DFT results

PBEsol on HSE06 geometries predicts that a Ga antisite on the As site paired with H at an interstitial site in GaAs (charge 0, spin 1/2, about Cs symmetry) has a spin population summed over all As atoms of 0.47 electrons, a spin population summed over all Ga atoms of 0.49 electrons and a spin population summed over all H atoms of 0.04 electrons.